Cu at the Σ5 twist boundary on the (001) plane of bcc Mo, segregant areal density 1.01 nm^-2; DFT-PBEsol (remark: the same calculation in r2SCAN missed its lab check); segregation energy at the most stable site, relative to the most stable site in bulk Mo (negative = bound): -0.80 eV